Compound  Symmetry  Case  Theory  Calculated min. direct gap [eV]  measured
monoclinic arsenic triselenide  P2_1/c  (010)-plane biaxial strain: +1.5%  HSE06+D3(BJ)  2.297  unstrained As2Se3 (phase not stated): smallest direct gap 2.0 eV (single crystal, 300 K, optical absorption)